Simulation summary

With r2SCAN, we obtain for O₂₄Pr₄Rh₇Sc₅ in P1̄, No. 2 (remark: 4f moments left out) a total magnetic moment per atom of 0.0 μB per atom.

Calculations on B₂CPt₂Th in I4/mmm, No. 139 with r2SCAN yield a total magnetic moment per atom of 0.0 μB per atom.

Calculations on AuGeSr in P6₃/mmc, No. 194 with r2SCAN yield a total magnetic moment per atom of 0.1 μB per atom.

With r2SCAN, we obtain for O₃SrZn₂ in Cmc2₁, No. 36 a total magnetic moment per atom of 0.0 μB per atom.

With HSE06, we obtain for stannite Cu₂HgS₄Sn a total magnetic moment per atom of 0.0 μB per atom.

Calculations on Be₂F₆KNa in P1̄, No. 2 with r2SCAN+rVV10 yield a total magnetic moment per atom of 0.0 μB per atom.

With r2SCAN+rVV10, we obtain for NaSnBr3 in Cc a total magnetic moment per atom of 0.0 μB per atom.

With r2SCAN+rVV10, we obtain for CaCs₂F₄ in I4/mmm, No. 139 a total magnetic moment per atom of 0.0 μB per atom.

With PBEsol, we obtain for H₃NaRh in Pm3̄m, No. 221 a total magnetic moment per atom of 0.0 μB per atom.

With r2SCAN+rVV10, we obtain for Cu₃Te₃Tl in Immm, No. 71 a total magnetic moment per atom of 0.0 μB per atom.

Calculations on AuNdSb₂ in P4/nmm, No. 129 with r2SCAN+rVV10 (remark: 4f moments left out) yield a total magnetic moment per atom of 0.0 μB per atom.

Calculations on AlTcZr₂ in P4/mmm, No. 123 with r2SCAN yield a total magnetic moment per atom of 0.0 μB per atom.

With HSE06, we obtain for AgCaSb in Pnma, No. 62 a total magnetic moment per atom of 0.0 μB per atom.

Calculations on BrCu₂La₂ in P6̄m2, No. 187 with r2SCAN+rVV10 yield a total magnetic moment per atom of 0.0 μB per atom.

Calculations on C₄Lu₂RhSc in Immm, No. 71 with r2SCAN yield a total magnetic moment per atom of 0.0 μB per atom.

Calculations on NaNbO₂ in P6₃/mmc, No. 194 with r2SCAN yield a total magnetic moment per atom of 0.0 μB per atom.

With r2SCAN+rVV10, we obtain for Cl₄InKZn in Pnma, No. 62 a total magnetic moment per atom of 0.0 μB per atom.

With rev-vdW-DF2, we obtain for brucite H₂MgO₂ a total magnetic moment per atom of 0.0 μB per atom.

Calculations on Ga₂S₃ in R3̄m, No. 166 with r2SCAN+D4 yield a total magnetic moment per atom of 0.0 μB per atom.

Calculations on H₄LaRu in Cmcm, No. 63 with r2SCAN+rVV10 yield a total magnetic moment per atom of 0.0 μB per atom.

With r2SCAN+rVV10, we obtain for BiInS2 in R-3m a total magnetic moment per atom of 0.0 μB per atom.

With r2SCAN, we obtain for CuInLa in P6̄2m, No. 189 a total magnetic moment per atom of 0.0 μB per atom.

With r2SCAN, we obtain for MgNa₂P in P4/nmm, No. 129 a total magnetic moment per atom of 0.0 μB per atom.

With r2SCAN+rVV10, we obtain for BiIrTi in F4̄3m, No. 216 a total magnetic moment per atom of 0.0 μB per atom.